First-principles data

ZrTiPt2Si4 (space group No. 12), 2 + 2 superlattice | r2SCAN | mean distance from Zr to its 10 nearest neighbours: 2.921 Å | mean distance from Ti to its 10 nearest neighbours: 2.879 Å